Simulation summary

Zn$_{2}$OH(OH) (Pmn2$_{1}$, #31) | r2SCAN | atomic volume: 10.7 Å^3/atom
Pb$_{4}$PtIr$_{3}$O$_{14}$(0001) surface (R-3m, #166) | PBEsol | E$_{surf}$: 1.19 J/m^2